Simulation summary

Compound; Space group; System; Theory; Remark; Result
TiNb2Al2; P4/mbm; point defect H_i[0], 30-site supercell, all Δμ = 0 relative to the elemental phases; rev-vdW-DF2; doubtful: it includes the strain energy of another functional's geometry; defect formation energy -0.96 eV
Ga2Te5; I4/m; Ti substituting for Te (4-fold site), 1 in 40; r²SCAN; -; "net magnetic moment of the simulation cell (spin only) 2 μB; maximum atom-resolved spin moment 1.730 μB"
Ti2FePt2CuAl2; P-4m2; point defect Cu_Fe[0], 32-atom host supercell; mBEEF; -; "average DOS within approximately ±0.4 eV of the Fermi level 0.449 states/eV per atom; DOS spin polarization near EF 16.32 %; net magnetic moment of the simulation cell (spin only) 4.293 μB; maximum atom-resolved spin moment 1.881 μB"
Sr2IrRh4Sb3; P-4m2; point defect V_Sb[0] (5-fold site), 30-atom host supercell; HISS; -; average DOS within approximately ±0.4 eV of the Fermi level 0.434 states/eV per atom
Ti6Mo2AlCo3; Cmmm; -; GGA-PBEsol; -; theoretical Eg 0.00 eV
LaScTl2Se4; P2/m; Hf substituting for Sc, 1 in 4; GGA-PBEsol; -; energy of substitution 1.44 eV
TaCuGe2; P4/nmm; neutral Ge vacancy (next to 4 Cu and 4 Ta), 32-atom cell; r2SCAN+SOC; -; average DOS within approximately ±0.4 eV of the Fermi level 0.264 states/eV per atom
RbHgBiBr6; P312; (11-20) face, 3.7 Å thin film; HSEsol; -; ionization potential (IP) 7.02 eV
Zr2MoB6; P6/mmm; point defect V_Zr[0], 27-atom host supercell; GGA-PBEsol; -; average DOS within approximately ±0.4 eV of the Fermi level 0.308 states/eV per atom
CsThS2F; P21/m; -; GGA-PBEsol; doubtful; directionally averaged hole effective mass (harmonic mean) 1.454 m0
MoVTe4; Cm; -; vdW-DF2; doubtful: it includes the strain energy of another functional's geometry; formation energy per atom 0.03 eV/atom
Ti2MnRh2CuGa2; P-4m2; -; HSE12; -; average DOS within approximately ±0.4 eV of the Fermi level 0.228 states/eV per atom
CuBC4N4; P-43m; point defect Re_Cu, 1 of 4 replaced; HSE06; doubtful: it includes the strain energy of another functional's geometry; energy of substitution 4.33 eV
CsCl-type NpAs; Pm-3m; (110) face, 14.6 Å thin film; GGA-PBEsol; -; "mean nearest-neighbour (NN) spacing 2.941 Å; slab thickness between the outermost nuclei 12.48 Å; minimum nearest-neighbour distance 2.872 Å"
InSbTe4; C2/m; (010) face, 8.6 Å thin film; mBEEF; doubtful: it includes the strain energy of another functional's geometry; surface energy γ 0.21 J/m²
CaP3; C2/m; (110) surface, 10.6 Å film; r²SCAN; -; vacuum work function 4.10 eV
AuInBi; P6_3mc; (10-10) face, 7.8 Å thin film; LDA; -; average DOS within approximately ±0.2 eV of the Fermi level 0.440 states/eV per atom
LiCa2TcH6; Fm-3m; neutral H vacancy, 40-atom cell; HSE06; -; "theoretical widest DOS gap near the Fermi level EF 1.498 eV; theoretical energy separation between the highest filled and lowest empty states 1.498 eV; net magnetic moment of the simulation cell (spin only) 1 μB; maximum atom-resolved spin moment 0.092 μB"
LaTaN2O; Fmmm; -; GGA-PBEsol; -; mean atomic volume 12.9 Å3/atom
Sc2Ag3; I4/mmm; (110) face, 7.4 Å thin film; GGA-PBEsol; -; surface energy γ 1.27 J/m²
Cd7HgSe7Te; P3m1; point defect V_Se[0] (site 5 of 7), 48-atom host supercell; HSE12; -; "theoretical widest DOS gap near the Fermi level EF 1.014 eV; theoretical energy separation between the highest filled and lowest empty states 1.014 eV"
Sn2S3Se; Cm; As substituting for S (site 3 of 3), 5.56% As; r2SCAN+D3(BJ); -; "unit-cell parameter a 13.52 Å; lattice parameter b 3.729 Å; c 6.442 Å; avg. dopant–NN distance (3 neighbors) 2.674 Å; volume change per atom -0.574 %"
LaPdGeN; P4/nmm; (100) surface, 7.9 Å film; r2SCAN+SOC; -; average DOS within approximately ±0.2 eV of the Fermi level 0.477 states/eV per atom
SrPt2ZnGe; -; slab model of the (100) surface, thickness: approx. 9 Å, indexing: ordered cell, substitution: Pd for outermost Pt; HSE12s; doubtful; average DOS within approximately ±0.2 eV of the Fermi level 0.377 states/eV per atom
Hf3ZrC2Sn2; P3m1; neutral C vacancy (next to 3 Hf and 3 Zr), 32-atom cell, from the pure elements; r²SCAN; -; defect formation energy 3.39 eV
h-GaTe; -; point defect Cl_Ga, 1 of 16 replaced; rev-vdW-DF2; -; average DOS within approximately ±0.4 eV of the Fermi level 0.199 states/eV per atom
TlHgAsS3; Cmce; point defect Au_Hg, 1 of 4 replaced; HSE06; -; "theoretical widest DOS gap near the Fermi level EF 0.958 eV; theoretical energy separation between the highest filled and lowest empty states 0.000 eV"
SrNi2Si2; I4/mmm; neutral Ni vacancy, 25-atom cell, from the pure elements; r2SCAN+rVV10; -; defect formation energy 1.60 eV
Cd2Al7GeAs8S2; R3m; pair in the middle configuration; LDA; -; theoretical energy separation between the highest filled and lowest empty states 0.000 eV
NiAs-type AlP; P6_3/mmc; -; r2SCAN+SOC; -; average DOS within approximately ±0.4 eV of the Fermi level 0.150 states/eV per atom
LaYBiTe; R3m; point defect Bi_Y[0], 52-site supercell, all Δμ = 0 relative to the elemental phases; SCAN+rVV10; doubtful: it includes the strain energy of another functional's geometry; defect formation energy 2.89 eV
CsRbTeF6; P3; neutral F vacancy (2-fold site), 27-atom cell; HSE06; -; "average outward displacement of the defect's nearest neighbors -0.185 Å; largest displacement of a host atom 1.775 Å"